Calculated properties

We ran HSE06 on Y3Fe2Cd (P4/mmm) (remark: doubtful) and found that its E_f is -0.1 eV atom⁻¹.
We ran rev-vdW-DF2 on Ca2MgS3 (Immm) and found that its E_f is -2.1 eV atom⁻¹.
We ran MACE-MPA-0 (machine-learned potential) on Mg2BeSe3 (Cc) and found that its E_f is -1.1 eV atom⁻¹.
When BaRhAl4Si2 (P4/mmm) is calculated with HSE06, the E_f is -0.6 eV atom⁻¹.
When Ca6Se3Te2S (C2/m) is calculated with MACE-MPA-0 (machine-learned potential), the E_f is -1.9 eV atom⁻¹.
When ordered CsLaZn0.5Cd0.5S3 (Amm2) is calculated with LDA (remark: doubtful: it includes the strain energy of another functional's geometry), the E_f is -1.6 eV atom⁻¹.
When LaInSe2 (P21) is calculated with AM05, the E_f is -1.4 eV atom⁻¹.
When Ca2TiPbO6 (Fm-3m) is calculated with mBEEF, the E_f is -2.5 eV atom⁻¹.
We ran r2SCAN on Y2ZnGa3 (P3m1) and found that its E_f is -0.7 eV atom⁻¹.
We ran HSE06 on LaHfAs2 (R-3m) and found that its E_f is -1.5 eV atom⁻¹.
When CaLi4P2 (R-3m) is calculated with PBEsol, the E_f is -0.9 eV atom⁻¹.
We ran HSE06 on Cu2InBTeSe3 (P1) and found that its E_f is -0.3 eV atom⁻¹.